First-principles data

According to r2SCAN, tetragonal LaYGeMoO₈ (I4̄, No. 82) (remark: doubtful: the cell and its end members may not have kept one structure) has an energy of mixing ΔE_mix (reference states: La₂GeMoO₈ and Y₂GeMoO₈, both in space group I4̄) of 13.72 meV per atom.